First-principles data

DFT-LDA run on Sc5N4 [R-3m], neutral N vacancy (site 1 of 2), 36-atom cell, N-rich (remark: doubtful: it includes the strain energy of another functional's geometry) finished: formation energy = 5.3 eV
OFR2 run on In2AlN2As [#156], neutral V(In) center (4-fold site), relative to the pure elements, supercell of 24 atoms (remark: doubtful: it includes the strain energy of another functional's geometry) finished: formation energy = 5.2 eV
r²SCAN run on CrTiCN [P-1], neutral C-on-N antisite, 32-atom cell, from the pure elements (remark: doubtful: it includes the strain energy of another functional's geometry) finished: formation energy = 3.1 eV
GGA-PBEsol run on AgCuTl2Cl6 [#139], neutral Tl(Cl) center (site 2 of 2), relative to the pure elements, supercell of 30 atoms (remark: doubtful: the cell's symmetry or starting geometry may have kept it from a lower structure) finished: formation energy = 0.2 eV
PET-OMat-S (machine-learned potential) run on IrCo2Ni [#119], neutral V(Ni) center, relative to the pure elements, supercell of 32 atoms finished: formation energy = 1.8 eV
GGA-PBEsol run on Sr2Rh4GeSb3 [#115], neutral V(Rh) center (site 1 of 3), relative to the pure elements, supercell of 30 atoms finished: formation energy = 1.0 eV
r²SCAN run on Ga6PAs2Sb3 [#1], neutral V(Ga) center (site 2 of 6), relative to the pure elements, supercell of 24 atoms (remark: doubtful) finished: formation energy = 2.2 eV
GGA-PBEsol run on K2MgSnTe4 [#121], neutral V(Mg) center, relative to the pure elements, supercell of 32 atoms (remark: doubtful) finished: formation energy = 3.4 eV
PET-OMat-S+D3(BJ) (machine-learned potential) run on Ga8PAs4Sb3 [#160], neutral As(i) center, relative to the pure elements, supercell of 48 atoms finished: formation energy = 2.5 eV
vdW-DF run on ScTiAl6 [P4/mmm], neutral Al-on-Ti antisite, 64-atom cell, from the pure elements (remark: doubtful: it includes the strain energy of another functional's geometry) finished: formation energy = 1.9 eV
r²SCAN run on TiMo5Ir2 [P-4m2], neutral Mo vacancy (next to 2 Ti), 32-atom cell, from the pure elements finished: formation energy = 2.0 eV
optB88-vdW run on NbMoSe4, neutral Mo vacancy in a sheet, 36-atom cell, from the pure elements (remark: doubtful: it includes the strain energy of another functional's geometry) finished: formation energy = 4.1 eV
MACE-MPA-0+D3(BJ) (machine-learned potential) run on Rb2LiTiCl6 [#164], neutral V(Rb) center, relative to the pure elements, supercell of 30 atoms finished: formation energy = 3.0 eV
r²SCAN run on Y2CuGeBi [#194], neutral Bi(Cu) center, relative to the pure elements, supercell of 30 atoms finished: formation energy = 2.0 eV
r2SCAN+SOC run on Zr5Pb3Te [#193], neutral V(Zr) center (7-fold site), relative to the pure elements, supercell of 36 atoms (remark: doubtful: it includes the strain energy of another functional's geometry) finished: formation energy = 1.3 eV
r2SCAN+rVV10 run on Co3Se4O10Cl2 [#12], neutral V(O) center (site 2 of 3), relative to the pure elements, supercell of 38 atoms (remark: doubtful: it includes the strain energy of another functional's geometry) finished: formation energy = 2.8 eV
GGA-PBEsol run on Cd2Zn4S3Se3 [Pm], neutral Zn vacancy (site 2 of 4), 24-atom cell, from the pure elements finished: formation energy = 3.5 eV
r²SCAN run on RuCo6Cu5 [#6], neutral V(Cu) center (next to 5 Co and 7 Cu), relative to the pure elements, supercell of 48 atoms finished: formation energy = 1.2 eV
r2SCAN+rVV10 run on La2ScFeO6 [P-1], neutral La vacancy, 30-atom cell, from the pure elements (remark: not the ground state; doubtful: it includes the strain energy of another functional's geometry) finished: formation energy = 10.2 eV
GGA-PBEsol run on ZrMoN2 [#187], neutral V(N) center (next to 2 Mo and 3 Zr), relative to the pure elements, supercell of 32 atoms finished: formation energy = 1.9 eV
HSE run on Ga6P2As3Sb [#25], neutral V(P) center, relative to the pure elements, supercell of 24 atoms (remark: doubtful: it includes the strain energy of another functional's geometry) finished: formation energy = 3.6 eV
r²SCAN run on TiCoSn [#194], neutral V(Co) center, relative to the pure elements, supercell of 36 atoms finished: formation energy = -0.1 eV
OFR2 run on Ta2Mo [#139], neutral V(Mo) center, in the tantalum-rich limit, using a cell of 27 atoms (remark: doubtful: it includes the strain energy of another functional's geometry) finished: formation energy = 2.6 eV
PET-OMat-S (machine-learned potential) run on Y3Co2Al9 [#12], neutral Co(Y) center (17-fold site), relative to the pure elements, supercell of 28 atoms finished: formation energy = 2.6 eV
r2SCAN+rVV10 run on Ti10FeSb5 [C2], neutral Sb vacancy (next to 2 Fe and 8 Ti), 32-atom cell, from the pure elements (remark: doubtful: it includes the strain energy of another functional's geometry) finished: formation energy = 4.0 eV
HSE run on YNiCu [Pmma], neutral Ni vacancy, 24-atom cell, from the pure elements (remark: doubtful: it includes the strain energy of another functional's geometry) finished: formation energy = 0.6 eV
r2SCAN+rVV10 run on ScIn2CrS6 [#146], neutral Sc(In) center (site 1 of 2), relative to the pure elements, supercell of 40 atoms finished: formation energy = -3.5 eV
rVV10 run on CaPS3 [#148], neutral P(S) center, relative to the pure elements, supercell of 40 atoms finished: formation energy = 2.5 eV
GGA-PBEsol run on Sc4MoAl3 [#139], neutral V(Al) center (8-fold site), relative to the pure elements, supercell of 32 atoms finished: formation energy = 2.2 eV
PET-OMat-S (machine-learned potential) run on Hf2TaSe3Te3 [#8], neutral Ta(Hf) center (next to 2 Se and 4 Te), relative to the pure elements, supercell of 27 atoms (remark: doubtful: it includes the strain energy of another functional's geometry) finished: formation energy = 1.6 eV
GGA-PBEsol run on Y8SiBi3Te4 [#166], neutral V(Te) center (site 2 of 2), relative to the pure elements, supercell of 32 atoms finished: formation energy = 3.8 eV
GAM run on IrB3 [#187], neutral V(Ir) center, in the iridium-rich limit, using a cell of 72 atoms (remark: doubtful) finished: formation energy = 1.5 eV